Formula  Method  Remark  log₁₀ of the forward rate constant k_f (s⁻¹) at 200 °C  log₁₀ of the forward rate constant k_f (s⁻¹) at 300 °C  log₁₀ of the forward rate constant k_f (s⁻¹) at 400 °C  log10 of the reverse rate constant in s⁻¹ at 300 °C, per site at unit coverages
CH3O(a) → CH3(a) + O(a) on the Mo(321) facet  harmonic transition-state theory on rev-vdW-DF2  this method missed its lab check on barriers  0.2  2.5  4.1  -10.1
C2H5(a) → C2H4(a) + H(a) on the Ru(10-15) facet  harmonic transition-state theory on rev-vdW-DF2  this method missed its lab check on barriers  12.9  12.9  13.0  7.5